DFT results

| Formula | Symmetry | Case | Functional | Work function [eV] |
|---|---|---|---|---|
| W2MoN3 | #187 | (11-20) slab, 8.5 Å film | r²SCAN+rVV10 | 4.54 |
| Ti3Ir2NiInAl2 | #38 | (010) slab, 12.5 Å film | r²SCAN+rVV10 | 4.42 |
| HfB | #63 | (001) slab, 8.0 Å film | DFT-HSE06 | 3.34 |
| BaMgPtGe2 | #119 | (100) slab, 6.6 Å film | SG4 | 3.27 |